DFT results

PBEsol gives LaSeO3F (space group P21/m) (remark: without LO-TO splitting) a highest optical phonon frequency at Γ of 820 cm-1.